Simulation summary

[MACE-MPA-0+D3(BJ) (machine-learned potential)] C10H10Cl4N2Pt [C2/m, #12], under 3 GPa pressure: lowest optical-branch frequency at the BZ center (negative for an imaginary mode) = 61.61 cm⁻¹
[GFN1-xTB (tight binding)] InAl5NAs5 [P3m1, #156]: average volume per atom = 21 Å³ per atom